With RPBE//rev-vdW-DF2, we obtain for SiH₃Cl(ad) → SiH₃(ad) + Cl(ad) on RuSi(110) (CsCl prototype, Ru/Si-terminated) with TMM precoverage 2.1 nm⁻² (0.97 nm² cell, tmm: trimethylenemethane) (remark: the barrier may be too high, as the path starts above the reactants' lowest state; the path may rise further; only an estimate, as no saddle converged) a reverse activation energy relative to the separately adsorbed products of 0.69 eV and an apparent activation energy relative to the gas-phase reactant of -0.06 eV. Calculations on an O atom (bonded to 1 In and 2 Ga; 3.49 Å from the defect) at interstitial H (charge +1; as a hydroxyl; nearest metals Ga at 2.4 Å, Ga at 2.5 Å, Ga at 2.7 Å, Ga at 2.7 Å and In at 3.5 Å) in indium gallium oxide (amorphous, 1 In per 5 Ga) with r2SCAN (remark: such values missed their lab check; a learned potential made the glass; includes a lasting rearrangement of the glass) yield a C_Q (e²qQ/h) of ¹⁷O of 4.81 MHz and an asymmetry parameter η of the electric field gradient tensor of 0.47. With harmonic transition-state theory on optB88-vdW//rev-vdW-DF2, we obtain for the decomposition of surface-bound MoO₂Br₂ to surface-bound MoO₂Br and Br on Mo(321) with 10.8 coadsorbed O atoms per nm² (slab cell with a surface area of 1.11 nm²) (remark: the same calculation in rev-vdW-DF2 missed its lab check on clean surfaces' barriers; the layer rearranges into a higher form than its reference, and a lower one may exist; may be too fast, as any rise to the separated fragments isn't counted) a decadic logarithm of the forward rate coefficient in s⁻¹ at 200 °C of 7.5, a decadic logarithm of the forward rate coefficient in s⁻¹ at 300 °C of 8.4, a decadic logarithm of the forward rate coefficient in s⁻¹ at 400 °C of 9.1 and a log10 of the probability of reaction per impinging gas molecule at 300 °C, provided the layer does not block it of 0.0. With r2SCAN with a full core hole, we obtain for the mean spectrum of 8 random O atoms in amorphous mixed oxide of indium, gallium and zinc in the atomic proportions 5:1:3 (melt-quench model no. 5, without defects, 1 eV smearing, energy calibration from the experimental ZnO peak position) (remark: such values missed their lab check; a learned potential made the glass) an E_onset (O K-edge, σ = 0.25 Mb) of 531.74 eV, an O K-edge absorption centroid position in the 528–548 eV window of 538.50 eV and a photon energy hν of the single maximum in the O K-edge photoabsorption cross-section of 534.7 eV. Calculations on Ge substituting for Zr neighboring Si substituting for Zr in m-zirconia (charge -1, spin 1/2, about C1 symmetry, nucleus: O with 3 Zr at 2.12 to 2.19 Å, 2.57 Å from the atom with the most spin) with r2SCAN on HSE06 geometries (remark: this charge is never the stable one; in a test radical the isotropic part was over 25% off the all-electron value) yield an isotropic ¹⁷O HFCC of -76.8 MHz and a ¹⁷O dipolar hyperfine coupling T (A∥ = a_iso + 2T) of -13.5 MHz. With r2SCAN-D4//ωB97X-D3(BJ), we obtain for the gas-phase reaction Ga(CH₃O)₂F + CH₃OH → Ga(CH₃O)₃ + HF a 298 K reaction enthalpy of 31.1 kJ mol⁻¹. With r2SCAN+rVV10, we obtain for a gain peak (mostly the bend of NH bonded to two Si) in the infrared difference spectrum (after less before, reacting groups only, field normal to the surface, 20 cm-1 line width) of the step N-H* + Si(nPr)(OMe)3 → N-Si(nPr)(OMe)2* + MeOH on β-Si3N4(0001) with 6.0 NH2 and 6.0 NH per nm² (1.5 nm² cell) (remark: not checked against measurements; the product may have lower forms) an IR intensity gained per cell (single-line equivalent at equal height) of 75 km/mol. With PBEsol on HSE06 geometries, we obtain for Li substituting for Ga neighboring S substituting for O in β-gallium oxide (charge -1, spin 1/2, on the Ga site with 4 O at a mean 1.84 Å and the O site with 3 Ga at a mean 1.91 Å, about Cs symmetry, nucleus: Ga with 4 O at 1.79 to 1.88 Å, 3.36 Å from the atom with the most spin, mean of 2 alike) (remark: this charge is never the stable one; the isotropic part lacks core polarization) an A_iso(⁶⁹Ga) of -13.8 MHz and a Ga-69 dipolar hyperfine constant A_dip (A∥ = A_iso + 2A_dip) of 0.45 MHz. Calculations on the reaction Ni(iPr-amd)2* → Ni(iPr-amd)* + iPr-amd* on Al-terminated NiAl(100) (iPr-amd: N,N'-diisopropylacetamidinate) with harmonic transition-state theory on optB88-vdW//rev-vdW-DF2 (remark: the same calculation in rev-vdW-DF2 missed its lab check on barriers; an adsorbed state has a lower form, perhaps behind a barrier; the path may rise further; only an estimate, as no saddle converged) yield a decadic logarithm of the forward rate coefficient in s⁻¹ at 200 °C of 8.1, a decadic logarithm of the forward rate coefficient in s⁻¹ at 300 °C of 8.8 and a decadic logarithm of the forward rate coefficient in s⁻¹ at 400 °C of 9.3. With RPBE//r2SCAN+rVV10, we obtain for H/Co(0001) with 1.6 H atoms nm⁻² adsorbed on the originally clean surface (0.63 nm² slab cell) (remark: its electronic state is in doubt; r2SCAN+rVV10 missed its lab check on level shifts) an E_vac − E_F of 4.82 eV and a modification-induced work function change, ΔΦ of -0.01 eV. Calculations on c-BN:Si (F-43m) with Si_N on 3.12% of N sites, 2.7×10²¹ cm⁻³ (periodic doping, neutral charge state, lattice vectors held at pristine r2SCAN values, 3m symmetry at the dopant, SOC off) with HSE06 on r2SCAN geometries (remark: not checked against measurements; another form is close in energy, and other methods may prefer it) yield a computed mean energy of the lowest minority-spin Si p level in the gap (above the valence band edge) of 1.96 eV, a computed bottom of the lowest minority-spin Si p level in the gap (above the valence band edge) of 1.78 eV, a computed top of the lowest minority-spin Si p level in the gap (above the valence band edge) of 2.23 eV, a filling of the lowest minority-spin Si p level in the gap of 100 % and a share on Si of the lowest minority-spin Si p level in the gap of 27 %. With HSE06, we obtain for Rh substituting for In in bixbyite indium oxide (charge +1, spin 1/2, on the In site with 6 O at a mean 2.18 Å, about Ci symmetry, nucleus: In with 6 O at 2.13 to 2.27 Å, 3.34 Å from the atom with the most spin, mean of 2 alike) (remark: the isotropic part lacks core polarization) a smallest-magnitude principal value of the ¹¹⁵In hyperfine tensor of -13.0 MHz, a ¹¹⁵In A-tensor principal component (middle in magnitude) of -14.1 MHz and a ¹¹⁵In hyperfine A-tensor eigenvalue with the largest absolute value of -14.5 MHz. Calculations on the band of the symmetric Si-O stretch of O bonded to two Si (mixed with the Si-C stretch of CH2 bonded to C and Si; skeletal bend at Si bonded to C and three O; one mode per cell) at the reacting site after the step O-H* + Si(nPr)(OMe)3 → O-Si(nPr)(OMe)2* + MeOH on OH-terminated α-cristobalite SiO₂(101) with 4.9 single Si-OH groups per nm² (1.6 nm² per periodic cell) with PBEsol (remark: not checked against measurements; the product may have lower forms; less sure, as it couples to atoms that were held) yield an infrared intensity per cell for polarization perpendicular to the surface of 2.9 km/mol. Calculations on the aqueous cleavage of the Si-O bond of SiF3-OSiH3 (a cluster model of SiO2) by F⁻ (1 further explicit water, etchant at 1 mol/L, an alternative to the lowest path found, associative path) with DLPNO-CCSD(T)/CBS//B3LYP-D4 plus ωB97M-V/SMD solvation (remark: this method missed its lab check; rough, as a constrained structure stands in for a saddle; with so few waters the barrier may be far off) yield a Gibbs free energy barrier at 25 °C (largest rise from the reactants or any preceding minimum) of 84.4 kJ mol⁻¹. Calculations on the reaction F* + H* → HF(g) (recombinative desorption) at neighbouring atoms of two dimers in one row (Ge-F and Ge-H) on otherwise H-covered Ge(001)-2×1 (2.56 nm² cell) with RPBE//r2SCAN+rVV10 (remark: r2SCAN+rVV10 missed its lab check on barriers) yield a reaction barrier of 1.67 eV, a ΔE‡_rev (adsorbed products) of 0.36 eV and an overall barrier height, largest energy difference between any state and a later, higher one, counting desorption of 1.67 eV. With PBEsol ΔSCF on r2SCAN+rVV10 geometries, we obtain for a C atom (in C14H17Ru; bonded to H and 2 C, and to 3 Ta of the surface) of reacted Ru(EtCp)2 (split into C14H17Ru (on Ta) and H (on Ta)) on adsorbate-free Ta(110) (at a coverage of 0.81/nm²) (remark: not checked against measurements; other products may be lower) a core-level C 1s binding-energy shift (relative to C bonded to H, 2 C and Ru in gaseous Ru(EtCp)2, the higher in binding energy of 2 such, after adding the adsorbate-free surface's work function) of -0.42 eV.